Calculated properties

Formula	Space group	Functional	Remark	Result
Y2SnF8	C2/m	r2SCAN meta-GGA	has imaginary modes	most imaginary phonon frequency -94 cm-1; highest phonon frequency 495 cm-1; highest longitudinal phonon frequency at gamma 495 cm-1
SrZn(CO3)2	R-3	r2SCAN meta-GGA	has imaginary modes	most imaginary phonon frequency -16 cm-1; highest phonon frequency 1560 cm-1; highest longitudinal phonon frequency at gamma 1560 cm-1
BaSn2O3	C2/c	r2SCAN meta-GGA	has imaginary modes	most imaginary phonon frequency -14 cm-1; highest phonon frequency 673 cm-1; highest longitudinal phonon frequency at gamma 673 cm-1
BiZrSi2O8	I-4m2	r2SCAN meta-GGA	has imaginary modes	most imaginary phonon frequency -223 cm-1
TlNO2	P3121	r2SCAN meta-GGA	has imaginary modes	most imaginary phonon frequency -13 cm-1; highest phonon frequency 1327 cm-1
BaPaO3	Pm-3m	r2SCAN meta-GGA	has imaginary modes	most imaginary phonon frequency -164 cm-1
KInW2O8	P-3m1	r2SCAN meta-GGA	has imaginary modes	most imaginary phonon frequency -40 cm-1; highest phonon frequency 1018 cm-1
double perovskite barium erbium niobate	-	r2SCAN meta-GGA	has imaginary modes	most imaginary phonon frequency -58 cm-1; highest phonon frequency 812 cm-1
BaCu3Ti4O12	Im-3	r2SCAN meta-GGA	has imaginary modes	most imaginary phonon frequency -89 cm-1; highest phonon frequency 718 cm-1
CuSbSe3	Cmc2_1	r2SCAN+rVV10	has imaginary modes	most imaginary phonon frequency -10 cm-1; highest phonon frequency 243 cm-1
Ho5Tl3	P6_3/mcm	r2SCAN meta-GGA	has imaginary modes	most imaginary phonon frequency -26 cm-1; highest phonon frequency 137 cm-1
ErH3	P-3c1	r2SCAN meta-GGA	has imaginary modes	most imaginary phonon frequency -279 cm-1
CuZnO(AsO4)	Pnnm	r2SCAN meta-GGA	has imaginary modes	most imaginary phonon frequency -23 cm-1; highest phonon frequency 924 cm-1
SrSn3Se4	Cmmm	r2SCAN+rVV10	has imaginary modes	most imaginary phonon frequency -68 cm-1
KNiTc2O8	C2/m	r2SCAN+U	has imaginary modes	most imaginary phonon frequency -77 cm-1
Ba7In2Se6F8	C2/m	r2SCAN meta-GGA	has imaginary modes	most imaginary phonon frequency -38 cm-1; highest phonon frequency 327 cm-1; highest longitudinal phonon frequency at gamma 315 cm-1
AgCuNi2F8	Cmmm	r2SCAN+U	has imaginary modes	most imaginary phonon frequency -60 cm-1
FeGeO	Amm2	r2SCAN meta-GGA	has imaginary modes	most imaginary phonon frequency -69 cm-1; highest phonon frequency 504 cm-1
CsFe(SeO4)2	P-3m1	r2SCAN+U	has imaginary modes	most imaginary phonon frequency -128 cm-1; highest phonon frequency 998 cm-1
zirconium triselenide	Cmcm	r2SCAN+rVV10	has imaginary modes	most imaginary phonon frequency -14 cm-1; highest phonon frequency 315 cm-1; highest longitudinal phonon frequency at gamma 303 cm-1
Sr3VSi2O8	P-3m1	r2SCAN+U	has imaginary modes	most imaginary phonon frequency -71 cm-1; highest phonon frequency 1120 cm-1; highest longitudinal phonon frequency at gamma 1114 cm-1
Ca2MnCrN4	Pmmn	r2SCAN meta-GGA	has imaginary modes	most imaginary phonon frequency -48 cm-1
Sr2CoMoO6	C2/m	r2SCAN+U	has imaginary modes	most imaginary phonon frequency -48 cm-1; highest phonon frequency 804 cm-1
AlTi7N8	Fm-3m	r2SCAN meta-GGA	has imaginary modes	most imaginary phonon frequency -60 cm-1; highest phonon frequency 634 cm-1
Mn3Fe	Pmmm	r2SCAN meta-GGA	has imaginary modes	most imaginary phonon frequency -95 cm-1; highest phonon frequency 290 cm-1
barium chromate(VI)	Pnma	r2SCAN meta-GGA	has imaginary modes	most imaginary phonon frequency -35 cm-1; highest phonon frequency 1016 cm-1; highest longitudinal phonon frequency at gamma 1016 cm-1
GaSbF6	C2/m	r2SCAN meta-GGA	has imaginary modes	most imaginary phonon frequency -96 cm-1; highest phonon frequency 595 cm-1
alpha-tin(II) diphosphate	-	r2SCAN meta-GGA	has imaginary modes	most imaginary phonon frequency -88 cm-1; highest phonon frequency 1206 cm-1; highest longitudinal phonon frequency at gamma 1206 cm-1
tungstic oxide	Pbcm	r2SCAN meta-GGA	has imaginary modes	most imaginary phonon frequency -59 cm-1; highest phonon frequency 1089 cm-1; highest longitudinal phonon frequency at gamma 1060 cm-1
Rb3CrF7	P4/mbm	r2SCAN+U	has imaginary modes	most imaginary phonon frequency -21 cm-1; highest phonon frequency 688 cm-1; highest longitudinal phonon frequency at gamma 680 cm-1
magnesium rubidium phosphate	Pnma	r2SCAN meta-GGA	has imaginary modes	most imaginary phonon frequency -41 cm-1; highest phonon frequency 1196 cm-1; highest longitudinal phonon frequency at gamma 1196 cm-1
La2CuPdO6	P2_1/c	r2SCAN meta-GGA	has imaginary modes	most imaginary phonon frequency -75 cm-1